DFT results

Q: What does r2SCAN give for MgNbFe4 (F-43m)?
A: The formation energy per atom is 0.0 eV per atom.

Q: What does r2SCAN give for PdIn6Sn2 (Amm2, no. 38)?
A: The formation energy per atom is -0.1 eV per atom.

Task: estimate the r2SCAN result for Sr2PdAu3Ge4 (P-4m2).
Answer: formation energy per atom -0.6 eV per atom

Task: estimate the r2SCAN+U result for Ba2NiPtO6 (P-3m1, no. 164).
Answer: formation energy per atom -1.8 eV per atom

Task: estimate the r2SCAN result for Ta2FePt9 (P4/mmm, no. 123).
Answer: formation energy per atom -0.6 eV per atom

Task: estimate the r2SCAN result for Y8NiCu2 (C2/m).
Answer: formation energy per atom -0.1 eV per atom

Task: estimate the r2SCAN+rVV10 result for C12H14Cl2N2O2 (C2/c).
Answer: formation energy per atom -0.2 eV per atom

Q: What does r2SCAN give for YSc2Ru3 (P4/mmm, no. 123)?
A: The formation energy per atom is -0.4 eV per atom.

Q: What does r2SCAN give for La4Au3Zn (Pmm2, no. 25)?
A: The formation energy per atom is -0.7 eV per atom.

Q: What does r2SCAN give for La2MgRh3Ge4 (P-4m2)?
A: The formation energy per atom is -0.8 eV per atom.

Q: What does r2SCAN+rVV10 give for RbTlCdI4 (P21/m)?
A: The formation energy per atom is -1.0 eV per atom.

Task: estimate the r2SCAN+U result for Li3Mg2MoO6 (C2/m, no. 12).
Answer: formation energy per atom -2.5 eV per atom

Task: estimate the r2SCAN+rVV10 result for C12H5Cl2N5O7 (P-1, no. 2).
Answer: formation energy per atom 0.0 eV per atom

Q: What does r2SCAN give for Pd7InBi2As2 (C2/m, no. 12)?
A: The formation energy per atom is -0.4 eV per atom.

Q: What does r2SCAN give for Ba3MgGa3 (P63/mmc)?
A: The formation energy per atom is -0.4 eV per atom.

Q: What does r2SCAN+rVV10 give for CrPSe3 (Pnma, no. 62)?
A: The formation energy per atom is -0.4 eV per atom.